Simulation summary

| Compound | Symmetry | Case | Method | Remark | Result |
|---|---|---|---|---|---|
| InGaZnO4 in the amorphous phase | - | In atom (neighbours O at 2.05, 2.11, 2.15, 2.15 and 2.26 Å; nearest metal Zn at 3.02 Å; 3.24 Å from the defect) at interstitial H (charge 0; as H on metal; nearest metals Zn at 1.7 Å, Zn at 1.8 Å, In at 2.4 Å, Zn at 2.5 Å and In at 3.2 Å) | HSE06 on r2SCAN geometries | a learned potential made the glass; this method's Ga and In couplings were 30 to 70% too small in two measured radicals; the isotropic part lacks core polarization; this form is never the stable one in HSE06 | isotropic part of the ¹¹⁵In hyperfine tensor -36.7 MHz; smallest-magnitude principal value of the ¹¹⁵In hyperfine tensor -35.4 MHz; middle eigenvalue of the In-115 hyperfine matrix (ordered by magnitude) -36.0 MHz; principal value of A(¹¹⁵In) with the largest magnitude -38.6 MHz |
| cleavage of cyclo[CH(SiH)CHCHCHCH]* to C5H5* and SiH* over Si-terminated RhSi(011) (MnP-type cell with b < a < c) | - | - | rev-vdW-DF2 | - | TS Si···C distance (bond cleavage) 2.21 Å; TS imaginary mode frequency with a frozen slab (absolute value) 108 cm-1; net Bader charge on the adsorbate in the activated complex -0.46 e; zero-point vibrational energy correction to the forward reaction barrier -0.05 eV |
| a free-standing (101) film of 8 cation layers cut from polar orthorhombic (Pca21) ZrO2 | - | polar axis c, 1×2 cell, with 1 × (OH⁻ added on the positive face and H⁺ added on the negative face) per 74 Å² cell | one-shot HSE06 on r2SCAN+rVV10 orbitals and geometries | this method missed its lab check; sensitive to the arrangement of H; the k-mesh can miss a band edge | IP (bulk VBM, P⁺ surface) 6.84 eV; ionization energy from the bulk VBM at the negative polar surface 7.67 eV |
| gas-phase reaction WCp2H2 + H2O → WCp2H(OH) + H2 | - | - | CCSD(T)//PBE0-D3(BJ) | not checked against measurements; the barrier from the reactants' complex may be much higher | one-step enthalpic barrier at 298 K, measured from the isolated reactants 205.8 kJ mol⁻¹ |
| substitutional Pt atom in the top layer of Mo(100) | - | - | BEEF-vdW on rescaled rev-vdW-DF2 geometries | the same calculation in rev-vdW-DF2 missed its lab check on pure metals | Pt_Mo defect formation energy with chemical potentials from solid Pt and solid Mo -1.62 eV; energy change on moving the impurity to this site from an equivalent site 4.6 Å below the surface -1.86 eV |
| amorphous SiO2 with 4.1 Si-CH3 groups/nm² | - | intact adsorbed Si(nPr)(OMe)3, at a coverage of 0.69/nm² | r2SCAN on r2SCAN+rVV10 geometries | one small patch, and a learned potential made the glass | change in vacuum level on adsorption (after minus before) 0.05 eV |
| β-phase Si3N4(0001) with surface group densities of 6.0 nm⁻² (NH2) and 6.0 nm⁻² (NH) | - | reaction N-AlMe2* + NH3 + NH3 → N-AlMe(NH2)* + CH4 + NH3 (co-reactant's ligand exchange; following N-H* + AlMe3 → N-AlMe2* + CH4; the grafted Al is bonded to one N and two NH2 of the surface), A = 1.50 nm² per surface cell | ωB97M-V//r2SCAN+rVV10 | not checked against measurements | pre-reaction co-adsorption energy of both molecules, negative for binding -0.72 eV; overall reaction energy at the best site found, separated reactants to separated products -1.21 eV |
| zinc-blende AlAs | F-43m | Co on Al's site, in its lowest form at each charge | HSE06 | not checked against measurements | (0/-1) charge transition level above the VBM at -1.5% hydrostatic volume change 0.264 eV; (0/-1) charge transition level above the VBM at +1.5% hydrostatic volume change 0.246 eV; (0/-1) transition level above the valence band maximum under -2% biaxial (001) in-plane strain, for the lowest-energy orientation 0.271 eV; (0/-1) transition level above the valence band maximum under +2% biaxial (001) in-plane strain, for the lowest-energy orientation 0.209 eV; defect level E(0/-1) − E_v in the most stable orientation, uniaxially stressed along [110] to -1% strain 0.247 eV; defect level E(0/-1) − E_v in the most stable orientation, uniaxially stressed along [110] to +1% strain 0.242 eV |
| amorphous SiBCN containing 8 atomic percent hydrogen (modeled as Si28B24N54C8H10) | - | reaction Si-C + HBr → Si-Br + H-C of one molecule with one Si-C bond, 1.93 Å bond selected for a low-energy activated complex, first shell of 3 N and 1 C for the attacked Si, 2 B and 2 Si for the leaving C, Si–C–neighbor angles 95°, 112°, 129° | r2SCAN+rVV10 | the glass is a bond-switching model; this glass's gap and easiest reactions may be those of defects | ZPE correction to the energy of the reactant complex (relative to the isolated molecule and pristine glass) 0.05 eV; change in zero-point energy from the isolated gas molecule and empty glass to the transition state -0.03 eV; zero-point contribution to the energy of reaction (referenced to the isolated molecule and pristine glass) 0.15 eV |
| SiH(CH3)2* dissociation into SiHCH3* and CH3* on Ni(111) | - | - | rev-vdW-DF2 | - | TS C···Si distance (bond cleavage) 2.39 Å; TS imaginary mode frequency with a frozen slab (absolute value) 155 cm-1; net Bader charge on the adsorbate in the activated complex 0.33 e; zero-point vibrational energy correction to the forward reaction barrier -0.03 eV |
| second activated complex formed as water breaks the Si–N bond of Si(NH2)3-NHCH3 (a cluster mimicking SiCN) with the help of H3PO4 in an aqueous medium | - | 3 further explicit waters, etchant at 1 mol/L, associative path; at this point: 2 H transfers | B3LYP-D4/C-PCM | - | internuclear distance of the scissile Si–N bond to the leaving group 1.983 Å; magnitude of the unstable-mode frequency 879 cm-1 |
| ScRh3 | Pm-3m, no. 221 | r2SCAN-optimized geometry | r2SCAN + Boltzmann transport with a constant relaxation time | this method missed its lab check on Hall coefficients for a constant mean free path; the mean Hall coefficient's sign depends on the scattering that is assumed | 295 K ordinary Hall coeff. (low field, − for electrons, + for holes) 1.14 ×10⁻¹⁰ m³/C |
| decomposition of surface-bound NH2N to surface-bound NHN and hydrogen adatom on Cu(111) | - | - | harmonic transition-state theory on rev-vdW-DF2 | this method missed its lab check on barriers | log10 of the forward rate constant in s⁻¹ at 200 °C 0.9; log10 of the forward rate constant in s⁻¹ at 300 °C 3.0; log10 of the forward rate constant in s⁻¹ at 400 °C 4.4; log10 of the reverse rate coefficient in s⁻¹ per surface site at 300 °C, for unit coverages of the reacting species 5.9 |
| decomposition step of surface-bound cyclic CH2CH2CH2CH2CH2 to cyclic CH2CH2CH2CH2CH plus adsorbed H on Ir(211) | - | - | RPBE//rev-vdW-DF2 | - | transition-state level on the energy profile, with the gas-phase reactant as zero 0.81 eV |
| amorphous Ga-Zn oxide (Ga:Zn = 1:1) | - | Zn atom (bonded to 4 O; 3.77 Å from the defect) at interstitial H (charge -1; as a hydroxyl; nearest metals Ga at 2.2 Å, Ga at 2.4 Å, Zn at 2.4 Å, Zn at 2.6 Å and Zn at 2.7 Å) | LAK on r2SCAN geometries | such values missed their lab check; a learned potential made the glass; metals trap two of the electrons, and in HSE06 such forms are almost never as stable as charge +1; includes a lasting rearrangement of the glass | ⁶⁷Zn quadrupole coupling C_Q (eQV_zz/h) 17.8 MHz |
| gallium monophosphide | - | H_{P}, defect charge +2, H in a relaxed off-site position, scattering by free carriers excluded | HSE06 (partly with r2SCAN force constants) + T-matrix and Boltzmann transport | the same calculation in r2SCAN missed its lab check on dopants that give free carriers; the defect's scattering is probably a little low; rough, as it's largely extrapolated to long waves; rough, as an atom is too loosely held to be harmonic | phonon thermal conductivity at 300 K and a defect density of 1 × 10²¹ cm⁻³ 8.76 W/(m K) |
| amorphous Al2O3 | - | reaction Al-O + HCl → Al-Cl + H-O of one molecule with one Al-O bond, at one 1.83 Å bond picked as typical, with the attacked Al bonded to 5 O, and the leaving O to 3 Al at angles of 98° and 107° to the bond | r2SCAN+rVV10 | a learned potential made the glass; other bonds change too; the molecule falls apart with no barrier; the attacked bond doesn't fully break | zero-point contribution to the energy of reaction (referenced to the isolated molecule and pristine glass) 0.17 eV |
| Ru(tmm)(CO)2 adsorbed on Ru(0001) | - | tmm: trimethylenemethane | rev-vdW-DF2 | this method missed its lab check | formation energy (reference phases: Ru(s), CH4(g), H2O(g), H2(g)) 5.36 eV |
| pair of neutral Co and I atoms in vacuum | - | lowest electronic state found, relative to the separated-atom limit | scalar-relativistic r2SCAN | not checked against measurements; r2SCAN's free Co atom has a configuration that isn't the lowest in CCSD(T) | pair potential V(r) at r = 1.6 Å 8.554 eV; pair potential V(r) at r = 1.8 Å 1.274 eV; pair potential V(r) at r = 2 Å -1.779 eV; pair potential V(r) at r = 2.2 Å -2.877 eV |
| cleavage of the AlOCl–Cl bond in gas-phase AlOCl2 | - | - | PBE0-D3(BJ)//ωB97X-D3(BJ) | not checked against measurements | energy required to break the bond at T = 0 K 3.37 eV |
| gas-phase dissociative ionization e⁻ + AlMe(Me-amd) → AlMe + Me-amd⁺ (rearranged) + 2 e⁻ | - | Me-amd: N,N'-dimethylacetamidinato | ωB97M-V//ωB97X-D3(BJ) | not checked against measurements | thermodynamic threshold energy at 0 K 11.37 eV |
| the gas-phase dissociative ionization e⁻ + InH(NMe3) → In(NMe3) + H⁺ + 2 e⁻ | - | - | ωB97M-V//ωB97X-D3(BJ) | not checked against measurements | thermodynamic threshold energy at 0 K 16.12 eV |
| amorphous TiO2 surface bearing 4.1 OH groups per nm² | - | inhibitor layer of aniline (bound by aniline + OH* → C6H6N* + H2O), lateral cell area 1.46 nm², 0.7 molecules per square nanometre | r2SCAN+rVV10 | one patch of a glass that a learned potential made | vdW surface coverage fraction 0.27; maximum pinhole diameter 7.6 Å; average height of each molecule's highest atom above the surface 0.7 Å |
| unsupported 8-cation-layer (011) slab cleaved from ferroelectric o-HfO2 (Pca21) | - | biaxially strained by -1.5%, bare surfaces, polar axis [001], surface polarity assigned as cut | r2SCAN+rVV10 | not checked against measurements | in-plane normal stress of the equally strained bulk along the 5.15 Å lattice vector (positive in tension) -7.04 GPa; in-plane stress perpendicular to the 5.15 Å cell edge in the bulk crystal at the same strain (tensile positive) -5.90 GPa; σ_12 magnitude for bulk material strained to match the film (axis 1 along the 5.15 Å cell edge, axis 2 in-plane) 0.01 GPa |